Q: What does DFT-r2SCAN give for a pair made of a native carbon interstitial and sulfur at a substitutional site in diamond (carbon) (charge +2) (remark: such values missed their lab check; one k-point can split like atoms by about 0.3 eV)?
A: The initial-state C 1s binding-energy shift from the perfect crystal (one atom 2.6 Å from the defect's centre) is 1.53 eV, the initial-state C 1s binding-energy shift from the perfect crystal (one atom 2.9 Å from the defect's centre, the lower in value of 2 sorts there) is 1.45 eV, the initial-state C 1s binding-energy shift from the perfect crystal (one atom 2.9 Å from the defect's centre, the higher in value of 2 sorts there) is 1.88 eV and the initial-state C 1s binding-energy shift from the perfect crystal (one atom 3.1 Å from the defect's centre) is 1.81 eV.

Q: What does DFT-r2SCAN give for a pair made of a titanium substitutional on silicon and a fluorine substitutional on carbon in 4H-carborundum (4H polytype, charge +3, on the C site with 4 Si at 1.88 to 1.90 Å and the Si site with 4 C at 1.88 to 1.89 Å) (remark: such values missed their lab check)?
A: The initial-state C 1s binding-energy shift from the perfect crystal (one atom 3.7 Å from the defect's centre) is 1.48 eV, the initial-state C 1s binding-energy shift from the perfect crystal (one atom 3.8 Å from the defect's centre, the lower in value of 2 sorts there) is 1.31 eV and the initial-state C 1s binding-energy shift from the perfect crystal (one atom 3.8 Å from the defect's centre, the higher in value of 2 sorts there) is 1.46 eV.